{"formula": "CdSiP2", "sg": "I-42d", "xc": "HSEsol", "average volume per atom [Å³ per atom]": 20.8}
{"formula": "YNi₂B₂", "sg": "C2/c, monoclinic", "case": "NSP calculation", "xc": "r2SCAN", "calculated bandgap [eV]": 0.00}